GaSb (F-43m) at a substitutional Ge doping level of 5.5×10²⁰ cm⁻³ (Sb-site dopant fraction x = 3.12%), regular array of uncharged dopant atoms, r2SCAN+rVV10-optimized cell of the undoped host, spin-orbit effects omitted | DFT (r2SCAN) (remark: not checked against measurements) | Fermi level position below the valence band maximum: 0.251 eV | energy difference between the conduction band edge and the Fermi level (E<sub>c</sub> − E<sub>F</sub>): 0.724 eV
GaAlAs2 (P-4m2) with Cd on 3.12% of the Ga sites (3.4×10²⁰ cm⁻³), ordered alloy, periodic array of neutral dopants, at the undoped r2SCAN lattice, no spin-orbit coupling | DFT (r2SCAN) (remark: not checked against measurements) | rigid-band E<sub>V</sub> − E<sub>F</sub> of the undoped host at the same hole density: 0.122 eV | rigid-band density of states at the Fermi level of the undoped host at the same hole concentration: 4.7e+21 per eV per cm³
BP (F-43m) at a substitutional Si doping level of 6.7×10²⁰ cm⁻³ (P-site dopant fraction x = 1.56%), periodically repeated neutral dopants, lattice constants fixed at the undoped r2SCAN values, no SOC | HSE06 on r²SCAN geometries (remark: not checked against measurements) | rigid-band E<sub>V</sub> − E<sub>F</sub> of the undoped host at the same hole density: 0.228 eV | rigid-band density of states at the Fermi level of the undoped host at the same hole concentration: 4.5e+21 per eV per cm³
HfS<sub>2</sub> (P-3m1) with N replacing 5.56% of the S atoms, i.e. 1.7×10²¹ N atoms per cm³, layered bulk crystal, periodic neutral dopants, pristine r2SCAN+rVV10 cell, no SOC | LAK on r²SCAN+rVV10 geometries (remark: not checked against measurements) | rigid-band E<sub>V</sub> − E<sub>F</sub> of the undoped host at the same hole density: 0.277 eV | rigid-band density of states at the Fermi level of the undoped host at the same hole concentration: 1e+22 per eV per cm³
InP (F-43m) with Mn on 3.12% of the In sites (6.1×10²⁰ cm⁻³), periodic array of neutral dopants, at the undoped r2SCAN+rVV10 lattice, site symmetry -43m, no spin-orbit coupling | LAK on r²SCAN geometries (remark: not checked against measurements) | rigid-band E<sub>V</sub> − E<sub>F</sub> of the undoped host at the same hole density: 0.166 eV | rigid-band density of states at the Fermi level of the undoped host at the same hole concentration: 5.7e+21 per eV per cm³
GaSb (F-43m) at a substitutional Cd doping level of 2.7×10²⁰ cm⁻³ (Ga-site dopant fraction x = 1.56%), regular array of uncharged dopant atoms, r2SCAN+rVV10-optimized cell of the undoped host, spin-orbit effects omitted | LAK on r²SCAN geometries (remark: not checked against measurements) | ε<sub>v</sub> − ε<sub>F</sub> for the undoped host with a jellium background at matched hole concentration: 0.164 eV
AlAs (F-43m) at a substitutional Ge doping level of 6.8×10²⁰ cm⁻³ (As-site dopant fraction x = 3.12%), periodically repeated neutral dopants, lattice constants fixed at the undoped r2SCAN values, no SOC | TASK on r²SCAN geometries (remark: not checked against measurements) | ε<sub>v</sub> − ε<sub>F</sub> for the undoped host with a jellium background at matched hole concentration: 0.144 eV
cadmium-doped InAlP<sub>2</sub> (P-4m2) containing 6.8×10²⁰ cm⁻³ of substitutional Cd_Al (6.25% of that sublattice), ordered-alloy model without spin-orbit coupling, periodic arrangement of neutral dopant atoms, undoped bulk r2SCAN cell dimensions | TASK on r²SCAN geometries (remark: not checked against measurements) | rigid-band E<sub>V</sub> − E<sub>F</sub> of the undoped host at the same hole density: 0.220 eV | rigid-band density of states at the Fermi level of the undoped host at the same hole concentration: 6.5e+21 per eV per cm³
InAlP<sub>2</sub> (P-4m2) containing 1.4×10²¹ Zn atoms/cm³ in place of 12.5% of the Al atoms, ordered-alloy model without spin-orbit coupling, periodic arrangement of neutral dopant atoms, undoped bulk r2SCAN cell dimensions | DFT (r2SCAN) (remark: not checked against measurements) | Fermi level position below the valence band maximum: 0.258 eV | energy difference between the conduction band edge and the Fermi level (E<sub>c</sub> − E<sub>F</sub>): 2.171 eV
cadmium-doped germanium (Fd-3m) with a substitutional dopant concentration of 6.8×10²⁰ cm⁻³ (1.56 at.%), neutral dopants in a periodic supercell, undoped r2SCAN lattice parameters, without SOC, CBM taken at L | DFT (r2SCAN) (remark: not checked against measurements) | ε<sub>v</sub> − ε<sub>F</sub> for the undoped host with a jellium background at matched hole concentration: 0.491 eV
C-doped InAlP<sub>2</sub> (P4̅m2), 3.12% C_P, 6.8×10²⁰ cm⁻³, ordered-alloy model without spin-orbit coupling, periodic arrangement of neutral dopant atoms, undoped bulk r2SCAN cell dimensions | LAK on r²SCAN geometries (remark: not checked against measurements) | rigid-band E<sub>V</sub> − E<sub>F</sub> of the undoped host at the same hole density: 0.201 eV | rigid-band density of states at the Fermi level of the undoped host at the same hole concentration: 7e+21 per eV per cm³
InAlP2 (P-4m2) with Mg on 6.25% of the Al sites (6.8×10²⁰ cm⁻³), ordered alloy, periodic array of neutral dopants, at the undoped r2SCAN lattice, no spin-orbit coupling | LAK on r²SCAN geometries (remark: not checked against measurements) | ε<sub>v</sub> − ε<sub>F</sub> for the undoped host with a jellium background at matched hole concentration: 0.199 eV